Simulation summary

Task: estimate the r²SCAN result for CaIn₂As₂O₇ (R32).
Answer: n(In 5s) per atom summed over filled states 0.6, centroid of the occupied In 5s PDOS (E_VBM = 0) -5.36 eV, n(In 5p) per atom summed over filled states 0.8, centroid of the occupied In 5p PDOS (E_VBM = 0) -3.25 eV, n(As 4s) per atom summed over filled states 1.3 and centroid of the occupied As 4s PDOS (E_VBM = 0) -6.86 eV

Q: What does r²SCAN+rVV10 give for Y₅Sb₂Te₂ (Cmce)?
A: The n(Y 4d) per atom summed over filled states is 2.3, the yttrium 4d band centre (filled states only, Fermi level at zero) is -2.44 eV, the n(Sb 5s) per atom summed over filled states is 1.5, the antimony 5s band centre (filled states only, Fermi level at zero) is -10.15 eV, the n(Sb 5p) per atom summed over filled states is 3.7 and the antimony 5p band centre (filled states only, Fermi level at zero) is -3.39 eV.

Task: estimate the r²SCAN+U result for Ba₄Sm₂Cu₂O₉ (P4̄n2).
Answer: total moment (4f moments not included) 0.00 μB per formula unit

Q: What does r²SCAN+rVV10 shifted to the HSE06 gap give for C₁₇H₁₆AgClN₂ (P1̄)?
A: The long-wavelength refractive index is 1.79, the electronic part of the relative permittivity (εel) is 3.19, the n(589 nm) is 1.83, the long-wavelength birefringence is 0.124, the double refraction for 589 nm light is 0.138 and the Abbe no. is 27.

Q: What does r²SCAN give for Rb2LiBiF6 (Fm-3m)?
A: The electron band mass is 2.20 m_e.

Task: estimate the r²SCAN result for ScPdB₄ (Pbam).
Answer: density of electronic states at εF 0.32 per eV per atom

Q: What does r²SCAN give for Tl₄InF₅ (I4)?
A: The ΔHf is -1.8 eV/atom.

Q: What does r²SCAN+rVV10 give for Na₂PmAcTe₄ (P2/m)?
A: The shortest Pm–Te bond length is 3.18 angstrom, the shortest Na–Te bond length is 3.21 angstrom and the shortest Ac–Te bond length is 3.30 angstrom.